Computed values

When TiNb3 [Fm-3m] is calculated with MACE-MPA-0 (machine-learned potential), the lowest q = 0 optical phonon frequency ν_opt (minus sign if imaginary) is 105.7 cm⁻¹.

We ran SevenNet-0 (machine-learned potential) on AsNbOY [No. 129] and found that its lowest q = 0 optical phonon frequency ν_opt (minus sign if imaginary) is 46.09 cm⁻¹.